Computed values

* a shorted capacitor of wurtzite Al0.86B0.14N (0001) between Si-ended CoSi2(111) electrodes, 8 cation planes thick, ordered alloy with zigzag chains of the rarer cation, fluorite-type CoSi2 strained to fit the film, abrupt single-domain model, at the interface that the polarization points toward: r²SCAN+rVV10 (remark: not checked against measurements; the electrode is strained by up to 7.1%; an electrode reconstructed) N_contacts/A for Al(film)–Si(electrode) 5.4 per nm², d_min(Al_film–Si_electrode) 2.43 angstrom, mean contact distance between the film's aluminum and the electrode's silicon atoms 2.46 angstrom, N_contacts/A for Al(film)–Co(electrode) 5.4 per nm², d_min(Al_film–Co_electrode) 2.66 angstrom, mean contact distance between the film's aluminum and the electrode's cobalt atoms 2.71 angstrom